First-principles data

Ba₄H₄Se₄I₃Br [Cm, monoclinic] by r²SCAN+D3(BJ) (remark: doubtful: it includes the strain energy of another functional's geometry) => energy relative to the composition-weighted average of BaHSeI and BaHSeBr in their P63mc forms 4.138 meV per atom